{"formula": "atomic H adsorbed on Si-terminated NiSi2(111) precovered with 5.2 H per nm²", "case": "1.15 nm² cell", "xc": "rev-vdW-DF2", "shortest interfacial H–Si bond, adsorbate H to surface Si [Å]": 1.50}
{"formula": "Si-terminated NbSi2(10-12) with 9.8 H per nm² preadsorbed plus a further adsorbed H atom", "case": "simulation cell of 1.53 nm² in the surface plane", "xc": "rev-vdW-DF2", "shortest interfacial H–Si bond, adsorbate H to surface Si [Å]": 1.61, "shortest interfacial H–Nb bond, adsorbate H to surface Nb [Å]": 2.08}
{"formula": "H2(ads) on bare β-phase Si3N4(0001)", "case": "coverage 0.67 per nm², reacted: split into H (on N) and H (on Si), 1 H-H bond opened", "xc": "r2SCAN+rVV10", "remark": "the surface is metastable, as it has a lower form", "closest bonding distance of adsorbate H to surface Si [Å]": 1.48, "closest bonding distance of adsorbate H to surface N [Å]": 1.02}
{"formula": "H atom adsorbed on the mixed Ni/Si-terminated NiSi(111) surface with 2.6 H/nm² preadsorbed", "case": "simulation cell of 1.16 nm² in the surface plane", "xc": "rev-vdW-DF2", "shortest interfacial H–Si bond, adsorbate H to surface Si [Å]": 1.51}